First-principles data

Cu2Mg5Zn10Te16 [I-42m] by r2SCAN => ΔH_f -0.62 eV atom⁻¹
6H-Ba3InRu2O9 by r2SCAN => ΔH_f -2.17 eV atom⁻¹
MoHgB [Imma] by PBE0 => ΔH_f -0.09 eV atom⁻¹
Sc2In2N [R-3m] by r2SCAN => ΔH_f -1.05 eV atom⁻¹
Ta19O20 [Cmmm] by r2SCAN => ΔH_f -2.20 eV atom⁻¹
Zn15PdTe15 [Pmn2_1] by r2SCAN => ΔH_f -0.52 eV atom⁻¹
Fe2GeB2 [Cmmm] by r2SCAN => ΔH_f 0.08 eV atom⁻¹
CsTi9N12 [C2/m] by r²SCAN+rVV10 => ΔH_f -1.66 eV atom⁻¹
KSiTe2 [Fmm2] by r2SCAN => ΔH_f -0.59 eV atom⁻¹
Ni3O4 [Cmmm] by r2SCAN => ΔH_f -1.12 eV atom⁻¹
AcSb [Fm-3m] by r²SCAN+rVV10 => ΔH_f -1.50 eV atom⁻¹
LiY7Ir16O48 [P31m] by r2SCAN => ΔH_f -1.57 eV atom⁻¹
Ge2As2S6ClF [P-1] by HSE06+D3 => ΔH_f -0.54 eV atom⁻¹
Cu16CdGa15Se16S15At [P1] by r²SCANh => ΔH_f -0.66 eV atom⁻¹
Bi7As9O23 [P1] by r²SCAN+rVV10 => ΔH_f -1.33 eV atom⁻¹
Sr3MgCdAs2Se2 [P6_3mc] by r²SCAN+rVV10 => ΔH_f -1.58 eV atom⁻¹
Co8(IO3)(SO4)7F [Pm] by r²SCAN+U => ΔH_f -1.46 eV atom⁻¹
Zn4In3GaAs4Te4 [P1] by r²SCAN+rVV10 => ΔH_f -0.42 eV atom⁻¹
MgBeF4 [I4_1/a] by r2SCAN => ΔH_f -3.59 eV atom⁻¹
Cu2NiO4 [C2/c] by r²SCAN+U => ΔH_f -0.78 eV atom⁻¹
Ni6V2O9 [P-31c] by PBE0 => ΔH_f -1.84 eV atom⁻¹
NiCu2Be2 [P4/mbm] by r2SCAN => ΔH_f -0.06 eV atom⁻¹
Si12O23 [P2] by r2SCAN => ΔH_f -2.94 eV atom⁻¹
CdTe3 [P-3m1] by r²SCAN+rVV10 => ΔH_f -0.01 eV atom⁻¹